r2SCAN gives monoclinic CsNaZn3O4 in Cm, #8 a CBM effective mass of 0.31 m_e.
r2SCAN+U gives Mn5(HAsO4)2(AsO4)2·4H2O in C2/c a CBM effective mass of 0.44 m_e.